Simulation summary

Within ωB97M-V/SMD//B3LYP-D4, the second transition state in the aqueous cleavage of the Si-C bond of Si(CH3)2(OH)-CH3 (a cluster model of a low-k organosilicate) by acid hydrolysis with H3O⁺ (3 further explicit waters, etchant at 1 mol/L, dissociative path; at this point: H transfer) is found to have a Si-C Wiberg bond order (bond to the leaving group) of 0.04, an intrinsic atomic orbital charge on the central Si of 1.71 e and an intrinsic atomic orbital charge on the leaving C of -0.68 e.

Within LAK ΔSCF on r2SCAN geometries, a Ga atom (with a share of the trapped electrons; neighbours O at 1.84, 1.92 and 1.92 Å; nearest metal Zn at 2.51 Å; 1.67 Å from the defect) at an O vacancy (charge 0; the missing O was bonded to 1 In, 2 Ga and 1 Zn; nearest metals Ga at 1.7 Å, Zn at 1.8 Å, In at 2.4 Å, Ga at 2.5 Å and Ga at 3.4 Å) in amorphous InGaZnO4 of low density (5.53 g/cm³) (remark: not checked against measurements; a learned potential made the glass) is found to have a core-level Ga 2p binding-energy shift (relative to its element's mean in the defect-free film) of -0.72 eV.

Within PBEsol, polar orthorhombic (Pca21) ZrO2 with Mg on 6.25% of the cation sites and compensating vacancies on 3.12% of the O sites ((001) film at +2% biaxial strain, one quasi-random Zr30Mg2O62 cell) (remark: not checked against measurements) is found to have a mean optical permittivity of 5.31.

Within HSE06 on r2SCAN geometries, a Zn atom (bonded to 4 O; 3.81 Å from the defect) at an O vacancy holding one H (charge -1; as H on metal; the missing O was bonded to 4 In; nearest metals In at 1.7 Å, In at 2.2 Å, In at 2.3 Å, In at 2.6 Å and In at 3.7 Å) in amorphous oxide with a metal composition of In:Ga:Zn = 5:1:6 (remark: such values missed their lab check; a learned potential made the glass; it may ionize in a larger cell; metals trap two of the electrons, and in HSE06 such forms are almost never as stable as charge +1) is found to have a quadrupole coupling C_Q of ⁶⁷Zn of -20.5 MHz.